Calculated properties

r²SCAN+D3(BJ) run on C12H7NO3 (P-1), pressure: 3 GPa finished: computed min. direct gap = 1.966 eV
DFT (r2SCAN) run on MgGeP2 (Fdd2) finished: length of lattice vector a = 8.141 angstrom, b = 8.141 angstrom, lattice parameter c = 10.62 angstrom, crystal density = 3.000 g/cc, ⟨dNN⟩ = 2.382 angstrom [observed: MgGeP2 (sphalerite, F-43m): density = 2.92 g/cm³ (298 K, X-ray)]
HSE06+D3(BJ) run on C5H8BrIN2OSe (P-1) finished: lowest zone-centre optic mode frequency (negative when imaginary) = 34.46 cm^-1
DFT-PBEsol run on PdNi2In (P4/mmm), biaxial ε∥ = +2%, (001) plane finished: net magnetic moment μ = 0.12 μ_B/atom
DFT (LDA) run on MgAgGaSe3 (Cm) (remark: doubtful: it includes the strain energy of another functional's geometry) finished: heat of formation = -0.64 eV atom⁻¹
SevenNet-0 (machine-learned potential) run on Nb6Cr5Ni (Immm) (remark: without LO-TO splitting) finished: highest-frequency Γ mode without LO–TO splitting = 250 cm^-1
hybrid DFT (HSE06) run on Ag2CuSn2 (I4/mmm) finished: near-Fermi-level density of states (DOS, window half-width ≈ 0.2 eV) = 0.303 states/eV per atom
DFT (r2SCAN) run on BeZn3S4 (P-43m) finished: orientationally averaged effective hole mass (harmonic average) = 0.478 m_e
DFT-PBEsol run on Os2Fe4GaSn (Amm2), biaxially strained by +2.4% in the (010) plane, cell otherwise fixed finished: ⟨dNN⟩ = 2.552 angstrom, shortest center-to-vertex distance in the Os coordination polyhedron = 2.590 angstrom, largest Os–ligand distance in the first coordination shell = 2.887 angstrom
DFT-PBEsol run on TiNbCu4Al2 (P4/mmm), biaxially strained by +2% in the (001) plane, cell otherwise fixed (remark: doubtful) finished: net magnetic moment μ = 0.09 μ_B/atom
PET-OMat-S (machine-learned potential) run on ScZr4TiGe4 (P4/m), fixed ScZr4TiSi4 cell finished: bulk elastic modulus = 137 GPa
MACE-MPA-0 (machine-learned potential) run on CSe2 (Cmce), pressure: 3 GPa (remark: doubtful: it includes the strain energy of another functional's geometry) finished: enthalpy with the P42/mnm phase taken as zero = 0.43 meV atom⁻¹